Crystal  Case  Method  Remark  Solution energy (taking up bixbyite Lu2O3 and giving off monoclinic ZrO2) [eV per Lu]  Magnitude of the change on doping in the vacuum-level step [eV]
a free-standing (100) film of 6 cation layers cut from polar orthorhombic (Pca21) ZrO2  polar axis c, 1×2 cell, bare, doped with 2 Lu for Zr and 1 O vacancy per 51 Å² cell, dopants in the middle layers  r2SCAN on r2SCAN+rVV10 geometries  not checked against measurements; the doped film is only metastable; includes a rearrangement of a face  0.573  0.29